compound; method; remark; hopping activation energy on the upper side of the step, on the terrace [eV]; barrier to adatom hopping along the ascending step edge, on the lower terrace side [eV]; downhill hopping barrier across the step, from the upper edge [eV]; Schwoebel barrier for hopping over the step edge (descent saddle less terrace saddle) [eV]; energy barrier for an adatom at the upper step edge to descend by exchange with a step-edge atom [eV]; excess energy of the exchange-descent transition state over the terrace-diffusion transition state [eV]
single cobalt adatom at an A-type step, with its square microfacet, on Pd(111); r2SCAN+rVV10; "this method missed its lab check on barriers; the adatom is metastable, as it's lower once it enters or rearranges the surface; the slab's magnetism may be an artefact"; 0.118; 0.505; 0.548; 0.564; 0.160; 0.176
single manganese adatom at an A-type step, with its square microfacet, on Ni(111); r2SCAN+rVV10; this method missed its lab check on barriers; 0.042; 0.234; 0.453; 0.612; 0.510; 0.669